r2SCAN run on pyrite-type CuS2 finished: formation energy from the elements = -0.18 eV/atom
r2SCAN+U run on rhodonite (MnSiO3) finished: elastic shear modulus = 45 GPa, modulus of elasticity = 118 GPa
revTPSS run on MgIr2 [P6_3/mmc] finished: formation energy from the elements = -0.16 eV/atom
r2SCAN run on CaV2O5 [Pmmn] finished: bulk modulus = 80 GPa
r2SCAN run on MgTe [Fm-3m] finished: elastic shear modulus = 34 GPa, modulus of elasticity = 83.1 GPa
r2SCAN run on V2GeN [P6_3/mmc] finished: pressure coefficient of the highest zone-center phonon frequency = 3.94 cm⁻¹ per GPa, Grüneisen parameter γ of the highest Γ-point mode = 1.04, pressure coefficient of the highest-frequency Raman mode = 3.10 cm⁻¹ per GPa, lowest mode Grüneisen parameter among Γ-point phonons above 50 cm⁻¹ = 0.92, bulk modulus under hydrostatic pressure = 167 GPa, maximum phonon frequency ω_max at the Gamma point (no NAC) = 630 cm^-1
r2SCAN+rVV10 run on AgIn3As2S2 [P-4m2], (001) surface (remark: may be polar) finished: γ_surf = 0.96 J/m2
r2SCAN+rVV10 run on Hf2Fe3Si [P6_3/mmc], (11-23) surface finished: γ_surf = 2.96 J/m2
r2SCAN run on Mn2Fe7 [P-3m1], (01-11) surface finished: work function = 3.78 eV
G0W0 with spin-orbit coupling run on rhombohedral BiAlO3 finished: calculated energy band gap = 3.93 eV
HSE06 run on CuFeO3 [R-3] finished: HSE06 bulk modulus = 214.6 GPa, shear modulus (HSE06) = 99 GPa, Young's modulus E from the HSE06 hybrid functional = 258 GPa
r2SCAN run on FeCoBe2 [P4/mmm] finished: formation energy from the elements = -0.17 eV/atom
PBEsol+DMFT at 600 K with a fixed double counting, paramagnetic run on tetragonal Heusler Mn2RhSn finished: paramagnetic DMFT band gap = 0.0 eV, max. local √⟨m_z²⟩ (DMFT) = 3.77 μ_B, maximum persistent local moment μ_loc (one Cartesian component, paramagnetic DMFT) = 3.63 μ_B
HSE06 run on LaNiCl [R-3m] finished: calculated energy band gap = 0.51 eV
r2SCAN run on MnAl3 [P4_2/mnm] finished: magnetic moment per atom = 0.00 μ_B/atom
r2SCAN run on K2NaOBr [P4/mmm] finished: calculated density = 2.62 g/cm³, E_compound − E_competing phases = 36 meV per atom, cohesive energy of the solid = 2.91 eV/atom